Compound; Symmetry; Case; Theory; Result
ordered In0.8Al0.2P0.4Sb0.6; Imm2, orthorhombic; (001)-plane biaxial strain: +1%; DFT (r2SCAN); "longest Al–neighbour distance in the first coordination sphere 2.674 Å; ε⊥ (normal to the (001) plane) -1.099 %"
γ′-Cu3Al; -; (010)-plane biaxial strain: +1%; DFT-PBE; "longest Al–neighbour distance in the first coordination sphere 2.637 Å; ε⊥ (normal to the (010) plane) -0.783 %"
Al2Se2ClBr; Pmm2; +2.4% biaxial strain in the (001) plane; PBE+D3(BJ); "longest Al–neighbour distance in the first coordination sphere 2.654 Å; ε⊥ (normal to the (001) plane) -1.358 %"
Co-Cu-Al compound CoCu3Al8; C2, monoclinic; (001)-plane biaxial strain: +1%; DFT-PBEsol; "longest Al–neighbour distance in the first coordination sphere 3.197 Å; ε⊥ (normal to the (001) plane) -1.200 %"
ordered Al2Ge0.5Si0.5S5; Pmn2_1, orthorhombic; (001)-plane biaxial strain: -0.8%; DFT-PBE; "longest Al–neighbour distance in the first coordination sphere 2.578 Å; ε⊥ (normal to the (001) plane) 0.549 %"
Ga3Al3Sb3Bi2As; Cm; at 1.5 GPa; DFT-PBE; "longest Al–neighbour distance in the first coordination sphere 2.745 Å; relative volume variation -3.186 %"
cadmium aluminum oxide CdAl4O7; C2/c, monoclinic; +1.2% uniaxial deformation along [100]; DFT (r2SCAN); "longest Al–neighbour distance in the first coordination sphere 1.804 Å; average transverse strain -0.374 %"
InAlN2; Cm; +1.2% uniaxial strain along [010]; DFT (r2SCAN); "longest Al–neighbour distance in the first coordination sphere 2.000 Å; average transverse strain -0.325 %"